Simulation summary

AM05 predicts that ZrZnSn (P63/mmc) has a volume of 19.1 Å³ per atom.
PET-OMat-S (machine-learned potential) gives Rh₂B (#58) a volume of 12.1 Å³ per atom.
r²SCAN predicts that Na₂CdGeS₄ (#82) has a volume of 24.9 Å³ per atom.
DFT-LDA gives CuPSe (Pmn21) a volume of 16.6 Å³ per atom.